Mg14TiCu (P-6m2) / r²SCAN / ΔH_f: 0.06 eV atom⁻¹
Hf₂In (P6₃/mmc) / r²SCAN / ΔH_f: -0.17 eV atom⁻¹
ZnNiPt₂O₆ (Cmmm) / r2SCAN+U / occupation n_2p per O atom: 5.0 / barycentre of the filled part of the O 2p band referenced to the valence band edge E_v: -4.65 eV
ordered Ba₀.₅Sr₁.₅Ni (C2/m) / r2SCAN+rVV10 / occupation n_5p per Ba atom: 6.0 / Ba 5p-band center vs. E_F (occupied states): -14.20 eV / occupation n_3d per Ni atom: 9.1 / Ni 3d-band center vs. E_F (occupied states): -1.69 eV
Sc₄Co₃Pt (R-3m) / r²SCAN / volume per atom: 16.1 Å³ per atom
Ag₅In (C2/m) / r²SCAN / EFG V_zz (In): -0.61 ×10²¹ V/m² / η_Q(In): 0.99 / unsigned quadrupole coupling constant (QCC) of In: 11.4 MHz / max. NQR freq. (In): 1.73 MHz
BaCuUS4 (P21/m) / r²SCAN / avg. Bader charge (Ba): 1.50 e / avg. Bader charge (Cu): 0.51 e / avg. Bader charge (U): 2.12 e / avg. Bader charge (S): -1.03 e
HoPt4In (F-43m) / r²SCAN / EFG V_zz (Ho): 0.00 ×10²¹ V/m² / EFG V_zz (In): 0.00 ×10²¹ V/m²
Y₂Au₃Al₄Si₂ (Cmmm) / r²SCAN / reflectance (λ = 450 nm): 43 % / reflectance (λ = 550 nm): 47 % / reflectance (λ = 633 nm): 53 % / reflectance (λ = 650 nm): 55 %
C₁₆H₂₆Cl₂CoN₂O₂ (P-1) / r2SCAN+rVV10 shifted to the HSE06 gap / long-wavelength refractive index: 1.64 / optical permittivity ε_opt: 2.70 / real part of the complex refractive index at 589 nm: 1.66 / birefringence in the long-wavelength limit: 0.189 / double refraction for 589 nm light: 0.203 / ν_d: 49
Ba₃Al₃Si₂ (Cmcm) / r²SCAN / EFG V_zz (Si): -1.20 ×10²¹ V/m² / η_Q(Si): 0.83
RbSnVBr6 (P312) / r2SCAN+U+rVV10 / conduction-band density-of-states effective mass: 14 m₀ / effective density of states in the conduction band at room temperature: 1.3e+21 cm^-3 / ΔE to next CB (same spin): 2.30 eV / effective mass of holes: 15 m₀ / m*_DOS,h: 17 m₀ / N_V (300 K): 1.8e+21 cm^-3
YPdIn₅ (P4/mmm) / r²SCAN / C11: 120 GPa / C12: 35.7 GPa / C13: 52.5 GPa / C33: 115 GPa / C44: 22.7 GPa / C66: 29.0 GPa
Sc6ZnP2 (P-62m) / r²SCAN / shortest Sc–Zn distance: 2.70 angstrom / shortest Sc–P distance: 2.72 angstrom
PbMnCl₄ (I4₁/amd) / r2SCAN+U+rVV10 / average electron effective mass: 1.10 m₀
Sr3BiO6 (R-3) / r²SCAN / mean Bader atomic volume of strontium: 17.6 Å^3 / mean Bader atomic volume of bismuth: 12.3 Å^3 / mean Bader atomic volume of oxygen: 16.6 Å^3
LaCoNi2 (R3m) / r²SCAN / PDOS(E_F) of lanthanum 5d orbitals per eV per atom of La: 0.48 / PDOS(E_F) of lanthanum 4f orbitals per eV per atom of La: 0.034 / PDOS(E_F) of cobalt 3d orbitals per eV per atom of Co: 0.48 / PDOS(E_F) of nickel 3d orbitals per eV per atom of Ni: 0.42
C14H8N6S2 (P-1) / r2SCAN+rVV10 / volume per atom: 10.7 Å³ per atom
SrLa₄Co₂ (P-1) / r²SCAN / largest local spin moment inside an integration sphere: 0.44 μ_B
SrPd₃Bi₂ (C2/m) / r²SCAN / imaginary part of the dielectric constant due to interband transitions at 0.5 eV: 51 / imaginary part of the dielectric constant due to interband transitions at 0.75 eV: 35 / imaginary part of the dielectric constant due to interband transitions at 1 eV: 23 / imaginary part of the dielectric constant due to interband transitions at 1.25 eV: 25 / imaginary part of the dielectric constant due to interband transitions at 1.5 eV: 18 / imaginary part of the dielectric constant due to interband transitions at 2 eV: 13
Na₄Pu₃HfS₈ (R-3m) / r²SCAN / net spin moment: 1.00 Bohr magnetons per atom
Pd2Pt5Bi (Pbam) / r²SCAN / Re ε_r at 633 nm wavelength: -12 / imaginary part of the dielectric function at 633 nm: 25
La₃Au₄Al₄ (Immm) / r²SCAN / DOS at E_F with SOC: 0.63 per eV per atom
MoGeSi (P4/nmm) / r²SCAN / CIELAB lightness L*: 74 / color coordinate a*: 0.00 / CIELAB yellow-blue coordinate b*: -4 / CIELAB chroma: 4